Calculated properties

With r2SCAN, we obtain for orthorhombic hafnium dioxide(010) surface in Pca2₁, orthorhombic (polar orthorhombic structure, axes b < c < a, 20.1 Å slab, with a stepped cut in a cell of 5.24 × 10.10 Å, for the O atom 0.21 Å below the outermost atom) a QTAIM atomic charge of -1.21 e and a minimum O-Hf distance of 1.95 Å.

With r2SCAN, we obtain for hexagonal zinc metal(112̄0) surface in P6₃/mmc, hexagonal (Zn site 0.82 Å under the highest surface atom, stepped slab, 15.7 Å thick, 4.52 × 9.84 Å² cell) (remark: may depend on the slab's thickness) a QTAIM atomic charge of -0.03 e and a minimum Zn-Zn distance of 2.562 Å.

Calculations on cubic potassium tantalum oxide(100) surface in Pm3̄m, cubic (Pm-3m perovskite, slab thickness 16.0 Å, stepped cut, 5.64 × 5.64 Å lateral supercell, O lying 0.11 Å under the outermost atom) with r2SCAN (remark: may depend on the slab's thickness) yield a QTAIM atomic charge of -1.12 e and a minimum O-Ta distance of 1.785 Å.

With r2SCAN, we obtain for hexagonal molybdenum monocarbide(101̄0) surface in P6̄m2, hexagonal (WC prototype, 17.7 Å slab, stepped termination, in-plane cell 5.64 × 5.82 Å, on one of the two slab faces, outermost C) a Bader charge (lower of 2 distinct values) of -1.41 e, a Bader atomic charge (maximum of 2 unique values) of -1.21 e, a nearest-neighbor C–Mo distance (smaller of 2 distinct values) of 2.087 Å and a shortest C-Mo interatomic distance, higher of 2 distinct values of 2.138 Å.

Calculations on cubic beryllium telluride(111) surface in F4̄3m, cubic (one face of a slab cut with steps, 19.6 Å thick, lateral cell 8.01 by 8.01 Å, included angle 60°, Be lying 1.62 Å under that face's outermost atom) with r2SCAN (remark: may depend on the slab's thickness) yield a QTAIM atomic charge of 1.53 e and a minimum Be-Te distance of 2.387 Å.

Calculations on cubic gallium monophosphide(111) surface in F4̄3m, cubic (one face of a slab cut with steps, 18.9 Å thick, lateral cell 7.71 by 7.71 Å, included angle 60°, P lying 0.08 Å under that face's outermost atom) with r2SCAN (remark: may depend on the slab's thickness) yield a QTAIM atomic charge of -0.73 e and a minimum P-Ga distance of 2.289 Å.

Calculations on cubic elemental silicon(110) surface in Fd3̄m, cubic (19.2 Å slab model cleaved along a stepped path, 7.69 Å by 10.88 Å cell, Si atom 0.44 Å deeper than the atom nearest the vacuum on one side) with r2SCAN (remark: the clean faces are a reconstruction, which may need heat to form) yield a Bader charge (lower of 2 distinct values) of -0.25 e, a Bader atomic charge (maximum of 2 unique values) of -0.23 e, a nearest-neighbor Si–Si bond length, minimum of 2 distinct values of 2.293 Å and a nearest-neighbor Si–Si bond length, maximum of 2 distinct values of 2.295 Å.

Calculations on tetragonal titanium(IV) oxide(111) surface in P4₂/mnm, tetragonal (rutile-type structure, 15.3 Å slab, with a stepped cut in a cell of 5.46 × 10.69 Å at 102°, for the outermost O atom) with r2SCAN (remark: may depend on the slab's thickness; the clean faces are a reconstruction, which may need heat to form) yield a QTAIM atomic charge of -1.04 e and a minimum O-Ti distance of 1.804 Å.

With r2SCAN, we obtain for rhombohedral lithium metaniobate(101̄1) surface in R3c, rhombohedral (LiNbO₃-structured slab, 16.9 Å thick, cut with steps, 5.50 by 9.11 Å periodic cell, inter-axis angle 94°, on one of the two faces, the topmost Li atom) (remark: may depend on the slab's thickness; the slab may have begun to change phase, so it may depend on the thickness) a QTAIM atomic charge of 0.92 e and a minimum Li-O distance of 1.891 Å.

Calculations on tetragonal barium titanium oxide(001) surface in P4mm, tetragonal (tetragonal perovskite structure, 16.5 Å slab, with a stepped cut in a cell of 7.94 × 7.94 Å, on one of the slab's two faces, for the Ti atom 1.92 Å below the outermost atom) with r2SCAN (remark: in r2SCAN the structure is unstable, or nearly so, even before it's strained; may depend on the slab's thickness) yield a QTAIM atomic charge of 2.22 e and a minimum Ti-O distance of 1.781 Å.

With r2SCAN, we obtain for cubic lead monoselenide(110) surface in Fm3̄m, cubic (Se site 2.02 Å under the highest surface atom, stepped slab, 17.5 Å thick, 6.18 × 8.74 Å² cell) a QTAIM atomic charge of -0.92 e and a minimum Se-Pb distance of 2.841 Å.